tetragonal KMgP (potassium magnesium phosphide) [P4/nmm] was studied in r2SCAN+rVV10, where its computed band gap equals 2.3 eV.